According to r2SCAN + one-dimensional multiphonon theory with HSE06 coupling, a Ti interstitial defect in 4H-silicon carbide (total magnetization (μB): 1 for q = +3, 2 for q = +2) (remark: the carrier changes its orbital on the way; from an extrapolated curve; the repulsion is overstated; such values missed their lab check badly, and real capture can be far faster) has a direct MPE hole capture cross section at room temperature (initial charge +2) of 4.8e-20 cm².